ωB97M-V//ωB97X-D3(BJ) predicts that gaseous Pb(OH) (name: hydroxolead) has a Pb 6p weight in the excess-electron MO of the relaxed anion of 93 %, an O 2p weight in the excess-electron MO of the relaxed anion of 6 % and a root-mean-square orbital radius r_rms of the excess electron (relaxed anion) of 2.3 Å.